Computed values

When orthorhombic PbSi₃CGe₃ (Amm2) (+1.5% (010) biaxial strain) is calculated with GGA-PBEsol, the density of states within about 0.2 eV of the Fermi level is 0.283 states/eV per atom, the energy relative to the unstrained cell is 1.820 meV/atom and the mean in-plane stress, positive in tension is 1.046 GPa.
When tetragonal Mg₂Rh₄ZnSi (P4/mmm) is calculated with r²SCAN+rVV10, the density of states within about 0.2 eV of the Fermi level is 0.285 states/eV per atom.
We ran HSE on ScPt3Al2 (P4/mmm) (on the lattice of ScIr3Al2) and found that its density of states within about 0.2 eV of the Fermi level is 0.341 states/eV per atom.
We ran HSE on orthorhombic LaYRhNi (Amm2) and found that its density of states within about 0.2 eV of the Fermi level is 0.558 states/eV per atom and its mean Fermi velocity is 4.544 10⁵ m/s.
When HfTi3Cu2 (P4mm) is calculated with HSE, the density of states within about 0.2 eV of the Fermi level is 0.353 states/eV per atom.
When orthorhombic GaAl₂Sb₃ (Immm) is calculated with LDA, the density of states within about 0.2 eV of the Fermi level is 0.344 states/eV per atom.
We ran r²SCAN+SOC on trigonal ScLaPt₂Al₂ (P3̄m1) (under an applied pressure of 12 GPa) and found that its density of states within about 0.2 eV of the Fermi level is 0.504 states/eV per atom.
We ran HSE on hexagonal Zr₃PdAl₃Ge₂ (P6̄2m) and found that its density of states within about 0.2 eV of the Fermi level is 0.510 states/eV per atom.
When hexagonal NbNiAs (P6̄2m) (at the lattice parameters of MoNiAs) is calculated with HSE, the density of states within about 0.2 eV of the Fermi level is 0.378 states/eV per atom.
When tetragonal LaYAgAl (P4mm) is calculated with HSE, the density of states within about 0.2 eV of the Fermi level is 0.557 states/eV per atom and the mean Fermi velocity is 3.937 10⁵ m/s.
When orthorhombic WTi₂VC₄ (Pmm2) is calculated with HSE, the density of states within about 0.2 eV of the Fermi level is 0.512 states/eV per atom.
When orthorhombic ordered Sn₀.₂₅Si₀.₇₅ (Pmma) ([001] axis strained by -3%, remaining dimensions unchanged) is calculated with rSCAN, the density of states within about 0.2 eV of the Fermi level is 0.097 states/eV per atom.
When hexagonal ZrAuZn₄ (P6/mmm) is calculated with HSE, the density of states within about 0.2 eV of the Fermi level is 0.331 states/eV per atom.
When tetragonal CaMg₂Cd₂ (I4/mmm) is calculated with HSE12s, the density of states within about 0.2 eV of the Fermi level is 0.510 states/eV per atom.
We ran HSE on Al2TaC3 (P-3m1) (+2% biaxial strain in the (10-10) plane) and found that its density of states within about 0.2 eV of the Fermi level is 0.213 states/eV per atom, its energy relative to the unstrained cell is 11.07 meV/atom and its mean in-plane stress, positive in tension is 8.723 GPa.
When trigonal Al₃BN₃Sb (P3m1) is calculated with OFR2, the density of states within about 0.2 eV of the Fermi level is 0.126 states/eV per atom.
We ran GGA-PBEsol on tetragonal Sc₂Se (P4/nmm) (at the lattice parameters of Sc₂S) and found that its density of states within about 0.2 eV of the Fermi level is 0.880 states/eV per atom.
We ran GGA-PBEsol on tetragonal Ca₃Zn₂Ga (P4/mmm) and found that its density of states within about 0.2 eV of the Fermi level is 0.524 states/eV per atom, its shear modulus (Hill average) is 26.83 GPa, its Young's modulus (Hill average) is 65.46 GPa, its elastic constant C11 is 57.80 GPa, its elastic constant C12 is 31.70 GPa and its elastic constant C13 is 26.77 GPa.
When MoPdNi2Ge2 (P4mm) is calculated with SCAN, the density of states within about 0.2 eV of the Fermi level is 0.789 states/eV per atom.
We ran PBEsol+SOC on hexagonal EuZnSi (P6₃/mmc) and found that its density of states within about 0.2 eV of the Fermi level is 1.726 states/eV per atom, its largest spin moment on one atom is 6.470 μB and its largest orbital moment on one atom, in size is 0.479 μB.
We ran GGA-PBEsol on orthorhombic WMoRu₄Ag₂ (Amm2) and found that its density of states within about 0.2 eV of the Fermi level is 1.038 states/eV per atom, its shear modulus (Hill average) is 82.43 GPa, its Young's modulus (Hill average) is 222.3 GPa, its Poisson's ratio (Hill average) is 0.348, its longitudinal speed of sound in a polycrystal is 5.242 km/s and its transverse speed of sound in a polycrystal is 2.530 km/s.
We ran HSE on cubic Ca₂ZnGa (Fm3̄m) and found that its density of states within about 0.2 eV of the Fermi level is 0.450 states/eV per atom and its mean Fermi velocity is 8.493 10⁵ m/s.
We ran GGA-PBEsol on tetragonal Mg₃Y (I4/mmm) and found that its density of states within about 0.2 eV of the Fermi level is 0.640 states/eV per atom.
When tetragonal NbAu₄ (I4/m) (-2.4% uniaxial deformation along [001]) is calculated with TM, the density of states within about 0.2 eV of the Fermi level is 1.004 states/eV per atom, the energy relative to the unstrained cell is 2.022 meV/atom and the uniaxial stress, positive in tension is -1.149 GPa.